* V5Cr4 [I4/mmm]: r2SCAN meta-GGA largest on-site spin moment (sphere-integrated) 1.26 μB
* K2PaTe3 [C2/m]: r2SCAN+rVV10 largest on-site spin moment (sphere-integrated) 1.07 μB
* La4Fe2Sn5 [P-1]: r2SCAN meta-GGA largest on-site spin moment (sphere-integrated) 2.74 μB
* MnCu3 [Pm-3m]: r2SCAN meta-GGA largest on-site spin moment (sphere-integrated) 3.94 μB